DFT results

When gallium oxide (Ga2O3) (space group C2/m) (beta gallium oxide type, a longest, b shortest, beta = 104 deg, stretched along [001] with all other strains free to relax) is calculated with DFT-r2SCAN, the Young's modulus E in the linear elastic regime is 251 GPa.
We ran DFT-r2SCAN on C (space group Fd-3m) (in tension along [210], other stresses relaxed) and found that its Young's modulus E in the linear elastic regime is 1156 GPa.
We ran DFT-PBEsol on cobalt (Co) (space group P63/mmc) ([10-10] compression with full transverse and shear relaxation) and found that its Young's modulus E in the linear elastic regime is 318 GPa.
We ran DFT-r2SCAN on Ir (space group Fm-3m) (in tension along [100], other stresses relaxed) and found that its Young's modulus E in the linear elastic regime is 492 GPa.
We ran DFT-r2SCAN on TaN (space group P-6m2) (WC-type structure, in tension along [10-11], other stresses relaxed) and found that its Young's modulus E in the linear elastic regime is 591 GPa.
When GaAs (space group F-43m) (in tension along [211], other stresses relaxed) is calculated with DFT-r2SCAN, the Young's modulus E in the linear elastic regime is 121 GPa.
When indium arsenide (InAs) (space group F-43m) (tensile loading in the [100] direction, uniaxial stress state) is calculated with DFT-r2SCAN, the Young's modulus E in the linear elastic regime is 51 GPa.
We ran DFT-r2SCAN on magnesium oxide (MgO) (space group Fm-3m) (tensile loading in the [100] direction, uniaxial stress state) and found that its Young's modulus E in the linear elastic regime is 274 GPa.
When HfO2 (space group P21/c) (baddeleyite structure, axes a < b < c, β = 100°, in tension along [001], other stresses relaxed) is calculated with DFT-r2SCAN, the Young's modulus E in the linear elastic regime is 203 GPa.
We ran DFT-r2SCAN on Ta (space group Im-3m) (in compression along [110], other stresses relaxed) and found that its Young's modulus E in the linear elastic regime is 180 GPa.
We ran DFT-r2SCAN on boron nitride (BN) (space group F-43m) (tensile loading in the [100] direction, uniaxial stress state) and found that its Young's modulus E in the linear elastic regime is 763 GPa.
We ran DFT-r2SCAN on ceria (CeO2) (space group Fm-3m) (cubic fluorite phase, [110] tensile loading, zero lateral and shear stresses) and found that its Young's modulus E in the linear elastic regime is 173 GPa.
When molybdenum (Mo) (space group Im-3m) (tensile loading in the [211] direction, uniaxial stress state) is calculated with DFT-r2SCAN, the Young's modulus E in the linear elastic regime is 294 GPa.
When GaN (space group P63mc) (wurtzite structure, in compression along [2-1-10], other stresses relaxed) is calculated with DFT-r2SCAN, the Young's modulus E in the linear elastic regime is 303 GPa.
We ran DFT-r2SCAN on indium phosphide (InP) (space group F-43m) (tensile loading in the [111] direction, uniaxial stress state) and found that its Young's modulus E in the linear elastic regime is 112 GPa.